Simulation summary

Y3Mg4Au4 (Immm) | r²SCAN | enthalpy of formation -0.69 eV/atom
Pd4AuZn3 (P4/mmm) | r²SCAN | enthalpy of formation -0.50 eV/atom
EuPd2Bi2 (P4/nmm) | r²SCAN+rVV10 | enthalpy of formation -0.63 eV/atom
K7O2IBr2 (I4/mmm) | r²SCAN+rVV10 | enthalpy of formation -1.56 eV/atom
Sc6ZnAl3 (P21/m) | r²SCAN | enthalpy of formation -0.37 eV/atom
C13H19BO3 (P-1) | r²SCAN+rVV10 | enthalpy of formation -0.31 eV/atom
Al2O3 (R-3) | r²SCAN | enthalpy of formation -3.23 eV/atom; vs measured: Al2O3 (phase not stated): formation enthalpy -1700 kJ/mol (298 K)
C12H8F2N2 (P21/c) | r²SCAN+rVV10 | enthalpy of formation -0.10 eV/atom